NaGaCr$_{2}$O$_{8}$ (sodium gallium chromium oxide) (C2/m, no. 12), p-type carriers by HSE06 + SOC -> (S²σ/τ)_max at room temperature 16 ×10¹⁰ W/(m K² s), (S²σ/τ)_max at T = 600 K 28 ×10¹⁰ W/(m K² s), (S²σ/τ)_max at T = 900 K 35 ×10¹⁰ W/(m K² s)
ZrTiSe$_{4}$ (zirconium titanium selenide) (P2/m, no. 10), p-type carriers by HSE06 + SOC -> largest ratio of power factor to scattering time at room temperature with a thermopower of at least 100 μV/K in magnitude 6.0 ×10¹⁰ W/(m K² s)
SnZnAg$_{2}$TeS$_{3}$ (Cm, no. 8), p-type carriers by HSE06 + SOC -> (S²σ/τ)_max at room temperature 21 ×10¹⁰ W/(m K² s), (S²σ/τ)_max at T = 600 K 41 ×10¹⁰ W/(m K² s), (S²σ/τ)_max at T = 900 K 53 ×10¹⁰ W/(m K² s)
cubic hafnium dioxide, p-type carriers by HSE06 + SOC -> (S²σ/τ)_max at room temperature 27 ×10¹⁰ W/(m K² s), (S²σ/τ)_max at T = 600 K 78 ×10¹⁰ W/(m K² s), (S²σ/τ)_max at T = 900 K 130 ×10¹⁰ W/(m K² s)
Sr$_{2}$GeTe$_{2}$S$_{2}$ (P2$_{1}$/m, no. 11), conduction-band electrons by r2SCAN + SOC (remark: The undoped crystal's own electrons and holes change the coefficient by 10 μV/K or more up to 10¹⁹ per cm³ at 900 K, and the second set's often at heavier doping and lower temperature too. Those values hang on the gap, and on giving electrons and holes the same relaxation time. r2SCAN usually makes a gap too narrow. HSE06 gives these bands a gap of 0.99 eV) -> largest ratio of power factor to scattering time at room temperature with a thermopower of at least 100 μV/K in magnitude 5.2 ×10¹⁰ W/(m K² s), largest ratio of power factor to scattering time at 600 K with a thermopower of at least 100 μV/K in magnitude 15 ×10¹⁰ W/(m K² s), largest ratio of power factor to scattering time at 900 K with a thermopower of at least 100 μV/K in magnitude 34 ×10¹⁰ W/(m K² s)
strontium chlorate (Fdd2, no. 43), p-type carriers by r2SCAN + SOC (remark: The holes are so heavy that they may hop rather than move in bands, which the calculation assumes) -> (S²σ/τ)_max at room temperature 12 ×10¹⁰ W/(m K² s), (S²σ/τ)_max at T = 600 K 13 ×10¹⁰ W/(m K² s), (S²σ/τ)_max at T = 900 K 12 ×10¹⁰ W/(m K² s)
strontium thiocyanate (C2/c, no. 15), conduction-band electrons by HSE06 + SOC -> (S²σ/τ)_max at room temperature 22 ×10¹⁰ W/(m K² s), (S²σ/τ)_max at T = 600 K 32 ×10¹⁰ W/(m K² s), (S²σ/τ)_max at T = 900 K 40 ×10¹⁰ W/(m K² s)
Ta$_{2}$LaSrO$_{3}$N$_{3}$ (P1, no. 1), p-type carriers by HSE06 + SOC -> (S²σ/τ)_max at room temperature 12 ×10¹⁰ W/(m K² s), (S²σ/τ)_max at T = 600 K 28 ×10¹⁰ W/(m K² s), (S²σ/τ)_max at T = 900 K 38 ×10¹⁰ W/(m K² s)
MgScRhO4 (Imma), electrons by HSE06 + SOC -> largest ratio of power factor to scattering time at room temperature with a thermopower of at least 100 μV/K in magnitude 3.3 ×10¹⁰ W/(m K² s)
SnCdAg$_{2}$Te$_{2}$Se$_{2}$ (Fmm2, no. 42), conduction-band electrons by HSE06 + SOC -> largest ratio of power factor to scattering time at room temperature with a thermopower of at least 100 μV/K in magnitude 1.0 ×10¹⁰ W/(m K² s), largest ratio of power factor to scattering time at 600 K with a thermopower of at least 100 μV/K in magnitude 3.2 ×10¹⁰ W/(m K² s), largest ratio of power factor to scattering time at 900 K with a thermopower of at least 100 μV/K in magnitude 13 ×10¹⁰ W/(m K² s)
pre-perovskite lead titanium oxide (I4/m, no. 87), p-type carriers by r2SCAN + SOC -> (S²σ/τ)_max at room temperature 13 ×10¹⁰ W/(m K² s), (S²σ/τ)_max at T = 600 K 27 ×10¹⁰ W/(m K² s), (S²σ/τ)_max at T = 900 K 34 ×10¹⁰ W/(m K² s)
ZnSiAsP (I212121), electrons by HSE06 + SOC -> largest ratio of power factor to scattering time at room temperature with a thermopower of at least 100 μV/K in magnitude 7.0 ×10¹⁰ W/(m K² s), largest ratio of power factor to scattering time at 900 K with a thermopower of at least 100 μV/K in magnitude 45 ×10¹⁰ W/(m K² s)
LuPt$_{2}$B (lutetium platinum boride) (P6$_{2}$22, no. 180), conduction-band electrons by r2SCAN + SOC (remark: The undoped crystal's own electrons and holes change the coefficient by 10 μV/K or more up to 10²⁰ per cm³ at 300 K, up to 10²¹ at 600 K and up to 10²¹ at 900 K, and the second set's often at heavier doping and lower temperature too. Those values, of which some even have their sign reversed, hang on the overlap, and on giving electrons and holes the same relaxation time. r2SCAN can close a real gap. HSE06 gives these bands no gap) -> (S²σ/τ)_max at room temperature 4.6 ×10¹⁰ W/(m K² s), (S²σ/τ)_max at T = 600 K 13 ×10¹⁰ W/(m K² s), (S²σ/τ)_max at T = 900 K 21 ×10¹⁰ W/(m K² s)
B20 rhodium monosilicide, conduction-band electrons by r2SCAN + SOC (remark: The undoped crystal's own electrons and holes change the coefficient by 10 μV/K or more up to 10²⁰ per cm³ at 300 K, up to 10²¹ at 600 K and up to 10²¹ at 900 K, and the second set's often at heavier doping and lower temperature too. Those values, of which some even have their sign reversed, hang on the overlap, and on giving electrons and holes the same relaxation time. HSE06 gives these bands no gap) -> (S²σ/τ)_max at room temperature 2.4 ×10¹⁰ W/(m K² s), (S²σ/τ)_max at T = 600 K 6.2 ×10¹⁰ W/(m K² s), (S²σ/τ)_max at T = 900 K 8.4 ×10¹⁰ W/(m K² s)
AgCuAl$_{2}$S$_{4}$ (silver copper aluminum sulfide) (I-42m, no. 121), p-type carriers by r2SCAN + SOC -> (S²σ/τ)_max at room temperature 13 ×10¹⁰ W/(m K² s), (S²σ/τ)_max at T = 600 K 31 ×10¹⁰ W/(m K² s), (S²σ/τ)_max at T = 900 K 38 ×10¹⁰ W/(m K² s)
Ca$_{2}$MgBiSb (calcium magnesium bismuth antimonide) (Cmc2$_{1}$, no. 36), conduction-band electrons by r2SCAN + SOC (remark: The undoped crystal's own electrons and holes change the coefficient by 10 μV/K or more up to 10¹⁹ per cm³ at 600 K and up to 10¹⁹ at 900 K, and the second set's often at heavier doping and lower temperature too. Those values hang on the gap, and on giving electrons and holes the same relaxation time. r2SCAN usually makes a gap too narrow. HSE06 gives these bands a gap of 0.35 eV) -> (S²σ/τ)_max at room temperature 4.0 ×10¹⁰ W/(m K² s), (S²σ/τ)_max at T = 600 K 10 ×10¹⁰ W/(m K² s), (S²σ/τ)_max at T = 900 K 18 ×10¹⁰ W/(m K² s)
CaSc$_{2}$Se$_{4}$ (calcium scandium selenide) (P2/m, no. 10), conduction-band electrons by r2SCAN + SOC (remark: The undoped crystal's own electrons and holes change the coefficient by 10 μV/K or more up to 10¹⁸ per cm³ at 900 K, and the second set's often at heavier doping and lower temperature too. Those values hang on the gap, and on giving electrons and holes the same relaxation time. r2SCAN usually makes a gap too narrow. HSE06 gives these bands a gap of 1.42 eV) -> (S²σ/τ)_max at room temperature 7.7 ×10¹⁰ W/(m K² s), (S²σ/τ)_max at T = 600 K 24 ×10¹⁰ W/(m K² s), (S²σ/τ)_max at T = 900 K 45 ×10¹⁰ W/(m K² s)
Cu2CdSnSe3S (Cm), electrons by r2SCAN + SOC (remark: The undoped crystal's own electrons and holes change the coefficient by 10 μV/K or more up to 10¹⁸ per cm³ at 300 K, up to 10¹⁹ at 600 K and up to 10¹⁹ at 900 K, and the second set's often at heavier doping and lower temperature too. Those values hang on the gap, and on giving electrons and holes the same relaxation time. r2SCAN usually makes a gap too narrow. HSE06 gives these bands a gap of 0.71 eV) -> (S²σ/τ)_max at room temperature 0.76 ×10¹⁰ W/(m K² s), (S²σ/τ)_max at T = 600 K 4.5 ×10¹⁰ W/(m K² s), (S²σ/τ)_max at T = 900 K 11 ×10¹⁰ W/(m K² s)
SnB2O3F2 (P31m), holes by r2SCAN + SOC -> (S²σ/τ)_max at room temperature 13 ×10¹⁰ W/(m K² s), (S²σ/τ)_max at T = 600 K 36 ×10¹⁰ W/(m K² s), (S²σ/τ)_max at T = 900 K 49 ×10¹⁰ W/(m K² s)
Y$_{4}$Si$_{2}$O$_{7}$S$_{3}$ (I4$_{1}$/amd, no. 141), p-type carriers by r2SCAN + SOC (remark: The holes are so heavy that they may hop rather than move in bands, which the calculation assumes) -> (S²σ/τ)_max at room temperature 3.7 ×10¹⁰ W/(m K² s), (S²σ/τ)_max at T = 600 K 4.9 ×10¹⁰ W/(m K² s), (S²σ/τ)_max at T = 900 K 6.0 ×10¹⁰ W/(m K² s)
Ag$_{5}$AuF$_{6}$ (silver gold fluoride) (C2/m, no. 12), conduction-band electrons by r2SCAN + SOC (remark: The undoped crystal's own electrons and holes change the coefficient by 10 μV/K or more up to 10¹⁸ per cm³ at 600 K and up to 10¹⁹ at 900 K, and the second set's often at heavier doping and lower temperature too. Those values hang on the gap, and on giving electrons and holes the same relaxation time. r2SCAN usually makes a gap too narrow. HSE06 gives these bands a gap of 1.76 eV) -> (S²σ/τ)_max at room temperature 6.0 ×10¹⁰ W/(m K² s), (S²σ/τ)_max at T = 600 K 16 ×10¹⁰ W/(m K² s), (S²σ/τ)_max at T = 900 K 27 ×10¹⁰ W/(m K² s)
YInO3 (P63cm), electrons by r2SCAN + SOC -> (S²σ/τ)_max at room temperature 2.5 ×10¹⁰ W/(m K² s), (S²σ/τ)_max at T = 600 K 7.4 ×10¹⁰ W/(m K² s), (S²σ/τ)_max at T = 900 K 13 ×10¹⁰ W/(m K² s)
KH$_{4}$C$_{2}$PO$_{6}$ (P2$_{1}$, no. 4), conduction-band electrons by HSE06 + SOC (remark: The electrons are so heavy that they may hop rather than move in bands, which the calculation assumes) -> (S²σ/τ)_max at room temperature 6.8 ×10¹⁰ W/(m K² s), (S²σ/τ)_max at T = 600 K 5.6 ×10¹⁰ W/(m K² s), (S²σ/τ)_max at T = 900 K 4.2 ×10¹⁰ W/(m K² s)
MgSnP$_{2}$O$_{8}$ (C2/m, no. 12), conduction-band electrons by HSE06 + SOC -> (S²σ/τ)_max at room temperature 3.1 ×10¹⁰ W/(m K² s), (S²σ/τ)_max at T = 600 K 8.4 ×10¹⁰ W/(m K² s), (S²σ/τ)_max at T = 900 K 15 ×10¹⁰ W/(m K² s)
Hg2CdSeS2 (Cmc21), electrons by HSE06 + SOC -> (S²σ/τ)_max at room temperature 1.1 ×10¹⁰ W/(m K² s), (S²σ/τ)_max at T = 600 K 3.0 ×10¹⁰ W/(m K² s), (S²σ/τ)_max at T = 900 K 5.5 ×10¹⁰ W/(m K² s)
tetragonal silver tetraiodomercurate(II), p-type carriers by r2SCAN + SOC -> (S²σ/τ)_max at room temperature 7.2 ×10¹⁰ W/(m K² s), (S²σ/τ)_max at T = 600 K 20 ×10¹⁰ W/(m K² s), (S²σ/τ)_max at T = 900 K 33 ×10¹⁰ W/(m K² s)
InGa3N4 (P3m1), electrons by r2SCAN + SOC -> (S²σ/τ)_max at room temperature 1.5 ×10¹⁰ W/(m K² s), (S²σ/τ)_max at T = 600 K 4.0 ×10¹⁰ W/(m K² s), (S²σ/τ)_max at T = 900 K 7.2 ×10¹⁰ W/(m K² s)
silver orthotellurate (R-3, no. 148), p-type carriers by HSE06 + SOC -> (S²σ/τ)_max at room temperature 28 ×10¹⁰ W/(m K² s), (S²σ/τ)_max at T = 600 K 39 ×10¹⁰ W/(m K² s), (S²σ/τ)_max at T = 900 K 42 ×10¹⁰ W/(m K² s)
SrCaO$_{2}$ (strontium calcium oxide) (P4/mmm, no. 123), p-type carriers by HSE06 + SOC -> (S²σ/τ)_max at room temperature 41 ×10¹⁰ W/(m K² s), (S²σ/τ)_max at T = 600 K 100 ×10¹⁰ W/(m K² s), (S²σ/τ)_max at T = 900 K 140 ×10¹⁰ W/(m K² s)
γ-Zn3(PO4)2 (P21/c), holes by HSE06 + SOC -> (S²σ/τ)_max at room temperature 7.4 ×10¹⁰ W/(m K² s), (S²σ/τ)_max at T = 600 K 12 ×10¹⁰ W/(m K² s), (S²σ/τ)_max at T = 900 K 13 ×10¹⁰ W/(m K² s)
ErAgGe (erbium silver germanide) (P-62m, no. 189), p-type carriers by DFT-HSE06 -> (S²σ/τ)_max at room temperature 4.5 ×10¹⁰ W/(m K² s), (S²σ/τ)_max at T = 600 K 12 ×10¹⁰ W/(m K² s), (S²σ/τ)_max at T = 900 K 19 ×10¹⁰ W/(m K² s)
TeOF$_{2}$ (P2$_{1}$, no. 4), conduction-band electrons by r2SCAN + SOC -> (S²σ/τ)_max at room temperature 5.9 ×10¹⁰ W/(m K² s), (S²σ/τ)_max at T = 600 K 13 ×10¹⁰ W/(m K² s), (S²σ/τ)_max at T = 900 K 18 ×10¹⁰ W/(m K² s)